compound  system  functional  remark  result
Zn$_{2}$SnO$_{4}$ (P$_{4122}$), with 12.5% of Zn replaced by Ce (3.1 × 10^21 cm^-3)  neutral dopant in a periodic supercell, site coordinated by 4 O, undoped r2SCAN lattice parameters, without SOC  TASK on r2SCAN geometries  not checked against measurements  Fermi level above the conduction band edge 1.690 eV
m-hafnium(IV) oxide  $\mathrm{Ba_{Hf}}$-$\mathrm{S_{O}}$ pair, charge -1, spin 1/2, on the O site with 3 Hf at a mean 2.08 Å, about C1 symmetry, nucleus: Hf with 6 O at 2.00 to 2.22 Å and 1 S at 2.51 Å, 2.51 Å from the atom with the most spin  DFT-HSE06  this charge is never the stable one  net spin on the atom (in its Voronoi cell) 0.004 electrons; net d spin on the atom (in its PAW sphere) 0.001 electrons
complex of one oxygen vacancy and 2 hydrogen atoms near the interface of orthorhombic-phase Hf$_{0.5}$Zr$_{0.5}$O$_{2}$(100) on amorphous SiO$_{2}$  in the amorphous SiO$_{2}$, 1.9 Å away from interface 1  HISS  one site in one model; not checked against measurements  binding energy (positive if bound) relative to 2 free H atoms (charge +1 before and after) 5.26 eV; binding energy (positive if bound) relative to 2 free H atoms (Fermi level at the CBM of orthorhombic Hf0.5Zr0.5O2) 6.51 eV
the reaction SiH3CH3* → SiH2CH3* + H* on Co/Si-terminated CoSi(100) precovered with 1.9 (EtCp) per nm²  1.56 nm² cell  harmonic transition-state theory on RPBE//rev-vdW-DF2  it may split as it lands  log10 of the forward rate constant in s⁻¹ (200 °C) 11.5; log10 of the forward rate constant in s⁻¹ (300 °C) 11.7; log10 of the forward rate constant in s⁻¹ (400 °C) 11.9
surface reaction Al(C$_{2}$H$_{5}$)I$_{2}$* → Al(C$_{2}$H$_{5}$)I* + I* over θ-CuAl$_{2}$(101) (Al/Cu termination)  -  RPBE//rev-vdW-DF2  this method puts whole depositions too far uphill  reaction energy (each species adsorbed separately) -0.11 eV
amorphous Ga-Zn-O with Ga:Zn = 1:1  Zn atom (bonded to 4 O; 3.51 Å from the defect) at interstitial H (charge -1; as H on metal; nearest metals Ga at 1.6 Å, Zn at 2.2 Å, Ga at 2.5 Å, Zn at 2.9 Å and Zn at 3.0 Å)  LAK on r2SCAN geometries  such values missed their lab check; a learned potential made the glass; usually not the lowest form at this charge  quadrupole coupling C_Q of ⁶⁷Zn -29.7 MHz
aqueous-phase attack of the OH⁻ ion that cleaves the Si–N bond of SiF$_{3}$-NHSiH$_{3}$ (a cluster representing silicon nitride)  6 added explicit waters, c(etchant) = 1 mol/L, associative path instead of the lowest path located  LC-ωPBE-D3(BJ)/SMD//B3LYP-D4  this method missed its lab check; ωB97M-V's Si-N barriers are far below those from measured etch rates  Gibbs energy barrier at 25 °C (largest rise from the reactants or any minimum reached first) 56.4 kJ/mol
cubic diamond (carbon)  point defect $\mathrm{Mg_{i}}$, q = -2  DFT-PBEsol  from a small supercell, whose images affect the defect strongly  distance from Mg to C (the nearest C) 1.81 Å; stretching force constant between Mg and C (the nearest C) 24.3 eV/Å²; distance from Mg to C (the 2nd nearest C) 1.83 Å; stretching force constant between Mg and C (the 2nd nearest C) 23.6 eV/Å²; distance from Mg to C (the 3rd nearest C) 1.86 Å; stretching force constant between Mg and C (the 3rd nearest C) 20.7 eV/Å²